Computed values

elemental ruthenium (Ru) (P6_3/mmc, hexagonal), As substituting for Ru at the I2 intrinsic stacking fault on (0001) by PBEsol on r2SCAN geometries (remark: not checked against measurements) -> segregation energy at the site closest to the fault plane (negative = bound) -0.570 eV